First-principles data

| Crystal | Symmetry | Case | Theory | Defect formation energy E^f for a mid-gap Fermi level [eV] |
|---|---|---|---|---|
| monoclinic ZnGeAsP | Cc, #9 | point defect Va_P, defect formation energy minimized over growth conditions | r2SCAN with HSE06 band edges | 1.80 |